With phonons at Γ and the response to a field (r²SCAN), we obtain for Be$_2$ZnS$_3$ (space group #9) a relative permittivity ε$_r$ (static, AMSET input) of 7.8 and an effective polar phonon energy of 55 meV. With r²SCAN+U, harmonic, we obtain for CoLi$_2$O$_2$F (space group #164) a minimum Γ-point optical phonon frequency using r2SCAN with a Hubbard U correction (imaginary modes negative) of 146 1/cm, a r2SCAN+U maximum zone-center phonon frequency without the nonanalytic correction of 669 1/cm, a minimum phonon frequency over cell-doubling q-points calculated with r2SCAN+U (negative values indicate imaginary modes) of 68 1/cm, a largest imaginary phonon frequency (r2SCAN+U, reported as negative, 0 if none) of 0 1/cm, a maximum phonon frequency ω$_{max}$ calculated with r²SCAN+U of 709 1/cm and a ⟨ω$_{ph}$⟩ (r2SCAN+U) of 402 1/cm. With r²SCAN+rVV10, we obtain for Mo$_5$NbK$_2$S$_6$ (space group #6) a plasma frequency anisotropy ω$_p$,max/ω$_p$,mid of 11.0. With DFT-r2SCAN, we obtain for Li2RhIn (space group F-43m) a ρ of 6.25 g/cm3, an E$_{hull}$ (compound itself excluded from the hull) of -28 meV/atom, an atomisation energy per atom of 3.15 eV atom⁻¹ and an electronic density of states at the Fermi level N(E$_F$) of 0.34 per eV per atom. Calculations on TlBa2TaO6 (space group Fm-3m) with r²SCAN, averaged at 300 K yield an avg. m$_h$* of 0.77 mₑ. Calculations on MoTaIn$_2$S$_4$ (space group #187) with rev-vdW-DF2 yield a volume of 21.0 A^3/atom. With DFT-HSE06, we obtain for Sr$_2$Sb (space group #139) a calculated E$_g$ of 0.00 eV. With r²SCAN+rVV10, we obtain for CrBaTe$_2$ (space group #63) a ρ of 5.09 g/cm3 and an atomisation energy per atom of 3.84 eV atom⁻¹. Calculations on PbYLi (space group #187) with DFT-r2SCAN yield a volume of 24.0 A^3/atom. Calculations on Na$_6$HSe$_2$Cl (space group #225) with r²SCAN+rVV10 yield a magnetic moment of 0.00 Bohr magnetons per atom. With DFT-r2SCAN, we obtain for Nb$_3$ScO$_6$ (space group #8) a ρ of 5.68 g/cm3 and an atomisation energy per atom of 6.77 eV atom⁻¹. Calculations on Ba2PbO3 (space group Cm) with DFT-r2SCAN yield a formation energy per atom of -2.26 eV atom⁻¹. Calculations on CuLiSb (space group #216) with DFT-r2SCAN yield a ρ of 5.89 g/cm3, an E$_{hull}$ (compound itself excluded from the hull) of 1 meV/atom, an atomisation energy per atom of 3.02 eV atom⁻¹ and an electronic density of states at the Fermi level N(E$_F$) of 0.37 per eV per atom. Calculations on Pb$_2$Pd$_3$S$_2$ (space group #199) with PBEsol, quasi-harmonic to first order yield an average linear thermal expansion coefficient from 300 to 1000 K calculated with PBEsol of 15.6 ×10⁻⁶ K⁻¹, a direction-averaged linear CTE at room temperature from PBEsol of 15.3 ×10⁻⁶ K⁻¹, an average Grüneisen parameter at room temperature (PBEsol) of 1.55 and a PBEsol thermal pressure coefficient at room temperature of 3.01 MPa/K. With a learned potential, at 300 K with vibrations, on a structure that the potential relaxed and DFT didn't, we obtain for Pd$_3$Y$_4$ (space group #220) a MLIP atomic volume at room temperature with phonon contributions of 23.80 A^3/atom. With DFT-r2SCAN, we obtain for SnNb$_3$H$_2$ (space group #131) a magnetic moment of 0.00 Bohr magnetons per atom.